According to mBEEF, a N dopant on a S site (NS) (site 2 of 3) in Pt1 S3 Sn1 Te1 (space group P3m1) (1 in 12) has a density of states within about 0.4 eV of the Fermi level of 0.323 states/eV per atom.
According to HSE06 hybrid DFT, a neutral Hf self-interstitial (Hf_i) in Ca2 Ga3 Hf1 Pt4 (space group P-4m2) (30-atom cell) has a density of states within about 0.4 eV of the Fermi level of 0.379 states/eV per atom.
At the HSE06 hybrid DFT level, Ag6InSn (space group P-6m2) shows a density of states within about 0.4 eV of the Fermi level of 0.250 states/eV per atom.
At the r2SCAN meta-GGA level, Al1 Ga8 Ni6 (space group R-3) shows a density of states within about 0.4 eV of the Fermi level of 0.270 states/eV per atom.
According to MS0, Ge7 Sn5 (space group P2) has a density of states within about 0.4 eV of the Fermi level of 0.067 states/eV per atom.
At the r2SCAN+SOC level, a Ga dopant on a Si site (GaSi) (site 2 of 5) in C1 Si4 (space group Imm2) (1 in 40) shows a density of states within about 0.4 eV of the Fermi level of 0.080 states/eV per atom.
At the DFT (PBEsol) level, Ag1 Au2 (space group I4/mmm) (remark: doubtful) shows a density of states within about 0.4 eV of the Fermi level of 0.273 states/eV per atom.
At the r2SCAN meta-GGA level, a neutral La self-interstitial (La_i) in La2 Ni4 P3 (space group I-4m2) (36-atom cell) shows a density of states within about 0.4 eV of the Fermi level of 0.358 states/eV per atom.
According to DFT (PBEsol), a neutral La antisite on the Sr site (LaSr) in Cu9 La1 Sr2 (space group C2/m) (36-atom cell) has a density of states within about 0.4 eV of the Fermi level of 0.546 states/eV per atom.
According to BEEF-vdW, a Cu dopant on a Ni site (CuNi) in Mo4 Ni3 (space group P6/mmm) (8.33% Cu) has a density of states within about 0.4 eV of the Fermi level of 1.171 states/eV per atom.
According to DFT (PBEsol), a neutral In antisite on the Pd site (InPd) (site 4 of 5) in In1 Pd12 Sb3 (space group P4/mmm) (32-atom cell) has a density of states within about 0.4 eV of the Fermi level of 0.530 states/eV per atom.
At the HISS level, Hf substituting for Ti in Ti2RuAu (space group P4/mmm) (1 in 16) shows a density of states within about 0.4 eV of the Fermi level of 0.496 states/eV per atom.
At the DFT (PBEsol) level, B substituting for Si (site 6 of 6) in Si8CGe7 (space group Cm) (1 in 24) shows a density of states within about 0.4 eV of the Fermi level of 0.108 states/eV per atom.
At the rev-vdW-DF2 level, HfTaV2S8 (space group P2/m) shows a density of states within about 0.4 eV of the Fermi level of 0.548 states/eV per atom, a spin polarisation near the Fermi level of 43.92 % and a largest spin moment on one atom of 1.041 μB.
According to HSE06 hybrid DFT, Ga substituting for Ir in IrAl3 (space group P63/mmc) (5.56% Ga) has a density of states within about 0.4 eV of the Fermi level of 0.157 states/eV per atom.
At the HSE06 hybrid DFT level, a neutral Ru vacancy (VRu) in Ge2 Ru1 W1 (space group Fm-3m) (32-atom cell) shows a density of states within about 0.4 eV of the Fermi level of 0.813 states/eV per atom.
At the r2SCAN meta-GGA level, a neutral Te vacancy (VTe) (3-fold site) in Ag1 Rh1 Te4 (space group P2/m) (24-atom cell) shows a density of states within about 0.4 eV of the Fermi level of 0.394 states/eV per atom.
At the DFT (PBEsol) level, Cd1 Cu2 Se1 Sn1 Te3 (space group Cm) shows a density of states within about 0.4 eV of the Fermi level of 0.142 states/eV per atom, a shear modulus (Hill average) of 19.96 GPa, a Young's modulus (Hill average) of 53.27 GPa and a Poisson's ratio (Hill average) of 0.335.
According to HSE06 hybrid DFT, a neutral In vacancy (site 2 of 5) in In5Ga2Te5Se2 (space group P1) (42-atom cell) has a density of states within about 0.4 eV of the Fermi level of 0.317 states/eV per atom.
At the HSE06 hybrid DFT level, Pt substituting for Ni (site 3 of 3) in PdNi5 (space group P-3m1) (20% Pt) shows a density of states within about 0.4 eV of the Fermi level of 0.335 states/eV per atom, a spin polarisation near the Fermi level of -25.18 %, a net spin moment of the cell of 4.349 μB and a largest spin moment on one atom of 1.232 μB.
At the r2SCAN meta-GGA level, SrMg4Ga2 (space group Cmmm) shows a density of states within about 0.4 eV of the Fermi level of 0.376 states/eV per atom.
At the DFT (PBEsol) level, a neutral Pt vacancy (VPt) (next to 6 In, 4 Pd and 2 Pt) in In1 Pd1 Pt1 (space group C2/m) (36-atom cell) shows a density of states within about 0.4 eV of the Fermi level of 0.382 states/eV per atom.
According to r2SCAN+SOC, a neutral Mo antisite on the Al site (MoAl) (next to 6 Al, 2 Cu, 2 Mo and 2 W) in Al10 Cu2 Mo3 W1 (space group Cmmm) (32-atom cell) has a density of states within about 0.4 eV of the Fermi level of 0.291 states/eV per atom.
According to r2SCAN-L, a Ta dopant on a Ti site (TaTi) in Ga1 Pt1 Ti1 (space group P63/mmc) (1 in 12) has a density of states within about 0.4 eV of the Fermi level of 0.659 states/eV per atom.
According to r2SCAN+rVV10, a Na dopant on a Sr site (NaSr) (next to 12 Al and 4 Sr) in ordered Sr0.75Ca0.25Al2 (space group P3m1) (1 in 9) has a density of states within about 0.4 eV of the Fermi level of 0.441 states/eV per atom.
According to r2SCAN meta-GGA, a neutral H interstitial in TiCo2Pt (space group P42/mmc) (32-atom cell) (remark: doubtful) has a density of states within about 0.4 eV of the Fermi level of 0.484 states/eV per atom, a spin polarisation near the Fermi level of -73.53 %, a net spin moment of the cell of 13.62 μB and a largest spin moment on one atom of 1.401 μB.
At the TPSS level, Nb1 S6 Se2 W3 (space group Imm2) (remark: doubtful) shows a density of states within about 0.4 eV of the Fermi level of 0.273 states/eV per atom.
At the DFT (PBEsol) level, an Au dopant on a Rh site (AuRh) in Cr3Si-type Nb3Rh (6.25% Au) shows a density of states within about 0.4 eV of the Fermi level of 0.908 states/eV per atom.
According to r2SCAN meta-GGA, Zn substituting for Si (next to 3 Co, 5 Sc and 1 Si) in Sc3Co2Si3 (space group Cmcm) (1 in 18) has a density of states within about 0.4 eV of the Fermi level of 0.599 states/eV per atom.
According to DFT (PBEsol), Ca2 Cu1 S3 (space group C2/m) has a density of states within about 0.4 eV of the Fermi level of 0.130 states/eV per atom.
At the HSE06 hybrid DFT level, a neutral Al vacancy (VAl) (next to 2 Al and 10 Pt) in Al5 Pt11 (space group P2/m) (32-atom cell) shows a density of states within about 0.4 eV of the Fermi level of 0.370 states/eV per atom.
According to DFT (PBEsol), a neutral Y vacancy (VY) in Ga1 Sr1 Y1 (space group P4/nmm) (24-atom cell) has a density of states within about 0.4 eV of the Fermi level of 0.867 states/eV per atom.